Within PBEsol, orthorhombic InCa$_{2}$N in Cmcm is found to have a line resistivity at 8 nm linewidth and 300 K (square cross-section) of 63.3 μΩ cm.
Within PBEsol, monoclinic ZrHf$_{3}$N in Cm is found to have a line resistivity at 8 nm linewidth and 300 K (square cross-section) of 104.5 μΩ cm.
Within PBEsol, rhombohedral Zr$_{4}$BaTe$_{8}$ in R-3m is found to have a line resistivity at 8 nm linewidth and 300 K (square cross-section) of 101.4 μΩ cm.
rhombohedral NbTaC$_{2}$ in R-3m was studied in PBEsol, where its line resistivity at 8 nm linewidth and 300 K (square cross-section) equals 26.4 μΩ cm.
cubic MoNb$_{3}$ in Fm-3m was studied in PBEsol, where its line resistivity at 8 nm linewidth and 300 K (square cross-section) equals 16.4 μΩ cm.
Within PBEsol, orthorhombic Ga$_{9}$Rh$_{2}$Sc$_{3}$ in Immm is found to have a line resistivity at 8 nm linewidth and 300 K (square cross-section) of 58.3 μΩ cm.
Cs2Th3Te6 in C2/m was studied in PBEsol, where its line resistivity at 8 nm linewidth and 300 K (square cross-section) equals 204.9 μΩ cm.
Ba2N in R-3m was studied in PBEsol, where its line resistivity at 8 nm linewidth and 300 K (square cross-section) equals 103.2 μΩ cm.
Y3As2Se in Immm was studied in PBEsol, where its line resistivity at 8 nm linewidth and 300 K (square cross-section) equals 30.5 μΩ cm.
Within PBEsol, orthorhombic Ti$_{2}$ScN$_{2}$ in Immm is found to have a line resistivity at 8 nm linewidth and 300 K (square cross-section) of 31.7 μΩ cm.